Simulation summary

| Compound | Symmetry | Method | Remark | Enthalpy of mixing ΔH_mix from the P-6m2 end members NbMoN2 and HfMoN2 [meV atom⁻¹] |
|---|---|---|---|---|
| HfNb2Mo3N6 | P-62m | revPBE | doubtful: it includes the strain energy of another functional's geometry | -10.51 |